DFT results

Sn2Pb3MgTe6 (P-1, #2) by DD-r²SCANH+SOC => theoretical widest gap near the Fermi level 0.347 eV, theoretical gap between filled and empty levels 0.347 eV
TiZrSe2Te2, neutral Ti-on-Te antisite in a sheet, calculated in a cell of 36 atoms by HSE12 (remark: doubtful) => theoretical widest gap near the Fermi level 0.343 eV
Ga7P3As3Sb (R3m, #160) by HSE06 hybrid DFT => theoretical widest gap near the Fermi level 0.557 eV, theoretical gap between filled and empty levels 0.557 eV
MgCd2Zn3S6 (Cm), neutral Zn-on-Cd antisite (site 1 of 2), 36-atom cell by HSE06 hybrid DFT => theoretical widest gap near the Fermi level 2.985 eV, theoretical gap between filled and empty levels 2.985 eV
Mg2GeO4 (Imma, #74) by HSE06 hybrid DFT => theoretical widest gap near the Fermi level 4.975 eV, theoretical gap between filled and empty levels 4.975 eV; vs measured: Mg2GeO4 (spinel, Fd-3m): optical gap = 5.1 eV (film, spectroscopic ellipsometry)
layered NbLiO2, Re-on-Nb substitution, 1 in every 8 substituted by HSE06 hybrid DFT => theoretical widest gap near the Fermi level 0.906 eV, theoretical gap between filled and empty levels 0.889 eV, net spin moment of the cell 2 μB, largest spin moment on one atom 0.707 μB
Sn2La2O7 pyrochlore, Cd-on-Sn substitution, 1 in every 8 substituted by HSE06 hybrid DFT => theoretical widest gap near the Fermi level 2.937 eV, theoretical gap between filled and empty levels 0.942 eV, net spin moment of the cell 2 μB, largest spin moment on one atom 0.273 μB; vs measured: undoped Sn2La2O7 (pyrochlore, Fd-3m): band gap = 4.5 eV
La2RbCsO4 (P-6m2, #187), neutral Rb-on-Cs antisite, calculated in a cell of 32 atoms by DFT (PBEsol) => theoretical widest gap near the Fermi level 3.026 eV, theoretical gap between filled and empty levels 3.026 eV
Rb2HfClBr5 (I4mm) by r²SCAN+rVV10 => theoretical widest gap near the Fermi level 3.643 eV, theoretical gap between filled and empty levels 3.643 eV
Y2VO5 (C2/c), In substituting for V, 1 in 4 by GW (G0W0 from r²SCAN) (remark: doubtful) => theoretical widest gap near the Fermi level 3.057 eV
SrAlSiN3 (P21), P substituting for N (next to 1 Al and 2 Si), 1 in 24 by DFT (PBEsol) (remark: doubtful: the cell isn't fully relaxed) => theoretical widest gap near the Fermi level 2.987 eV, theoretical gap between filled and empty levels 2.987 eV
Al8P6AsSb (Amm2, #38), neutral As-on-P antisite (site 3 of 3), calculated in a cell of 32 atoms by DFT (PBEsol) => theoretical widest gap near the Fermi level 0.787 eV, theoretical gap between filled and empty levels 0.787 eV